Calculated properties

Nb2RuIrO8 (#44), +1.5% (001) biaxial strain, out-of-plane dimension fixed / PBEsol / density of states within about 0.4 eV of the Fermi energy 0.315 states/eV per atom / spin polarization near the Fermi level -21.91 % / maximum spin magnetic moment on a single atom 0.558 μ_B / strain energy per atom 8.344 meV atom⁻¹ / mean in-plane stress (negative in compression) 8.260 GPa
CrRu2MgZn (#59) / BEEF-vdW / density of states within about 0.4 eV of the Fermi energy 0.792 states/eV per atom
V2Ni5Pd5 (Pmmm) / PBEsol / density of states within about 0.4 eV of the Fermi energy 1.116 states/eV per atom
OsSb6O12 (R-3), on the lattice of OsBi6O12 / r2SCAN+D3(BJ) / density of states within about 0.4 eV of the Fermi energy 0.322 states/eV per atom
Fe4MnCoPt4Ni2 (#99) / r2SCAN / density of states within about 0.4 eV of the Fermi energy 0.695 states/eV per atom / spin polarization near the Fermi level -58.71 % / maximum spin magnetic moment on a single atom 3.853 μ_B
Si6CSn4Ge (P1), at 2 GPa / PBEsol / density of states within about 0.4 eV of the Fermi energy 0.110 states/eV per atom
WTiSi2C4 (P3m1), P3m1 order with 20% unlike pairs / WC (remark: doubtful: the average over energy may be far from the value at the Fermi level itself, and can even change the other way) / density of states within about 0.4 eV of the Fermi energy 0.282 states/eV per atom
FeNi9Zn2 (P4/mmm) / r2SCAN / density of states within about 0.4 eV of the Fermi energy 0.749 states/eV per atom / spin polarization near the Fermi level -51.87 % / maximum spin magnetic moment on a single atom 3.116 μ_B
VW4S6Se4 (P3m1) / LDA / density of states within about 0.4 eV of the Fermi energy 0.507 states/eV per atom / spin polarization near the Fermi level 0.75 % / maximum spin magnetic moment on a single atom 0.400 μ_B
In4CuO7 (#12), at a pressure of 8 GPa / r2SCAN / density of states within about 0.4 eV of the Fermi energy 0.064 states/eV per atom
Al6PSb5 (#47), at a pressure of 1.5 GPa / PBEsol / density of states within about 0.4 eV of the Fermi energy 0.477 states/eV per atom
Pt7Ni5 (#25), ε_biax = +2% in the (010) plane / HSE06 / density of states within about 0.4 eV of the Fermi energy 0.360 states/eV per atom / spin polarization near the Fermi level -12.35 % / maximum spin magnetic moment on a single atom 1.344 μ_B
PtTi (#62) / EV93 / density of states within about 0.4 eV of the Fermi energy 0.857 states/eV per atom
V4Pd5Pt3 (#5), ε_biax = +3% in the (001) plane / PBEsol / density of states within about 0.4 eV of the Fermi energy 0.839 states/eV per atom / strain energy per atom 21.84 meV atom⁻¹ / mean in-plane stress (negative in compression) 7.831 GPa
SrCaNi8Sn4 (I422) / r2SCAN-L / density of states within about 0.4 eV of the Fermi energy 0.743 states/eV per atom
Hf2Ti6SiGe3 (#5) / LDA / density of states within about 0.4 eV of the Fermi energy 0.655 states/eV per atom
CaTaO3 (I4/mcm) / PBEsol / density of states within about 0.4 eV of the Fermi energy 0.301 states/eV per atom
Mo3Sb7 (Im-3m), -1% uniaxial strain along [001] / r2SCAN / density of states within about 0.4 eV of the Fermi energy 0.808 states/eV per atom / strain energy per atom 0.927 meV atom⁻¹ / uniaxial tensile stress (negative in compression) -1.249 GPa
Ba2Au6AlTl5 (#6) / OFR2 / density of states within about 0.4 eV of the Fermi energy 0.389 states/eV per atom
In4B2N5As (#156) / OFR2 / density of states within about 0.4 eV of the Fermi energy 0.180 states/eV per atom
BAl6As6Sb (#160), lattice fixed to that of BAl6P6Sb / PBEsol / density of states within about 0.4 eV of the Fermi energy 0.084 states/eV per atom
SnTeSe (#156) / r2SCAN+rVV10 / density of states within about 0.4 eV of the Fermi energy 0.251 states/eV per atom
WCo12 (#204) / PBEsol+SOC / density of states within about 0.4 eV of the Fermi energy 1.284 states/eV per atom / maximum spin magnetic moment on a single atom 1.407 μ_B / maximum absolute m_orb over all atomic sites 0.070 μ_B
Ru4CoPtAl6 (#123), ε_biax = +0.5% in the (001) plane / AM05 / density of states within about 0.4 eV of the Fermi energy 0.623 states/eV per atom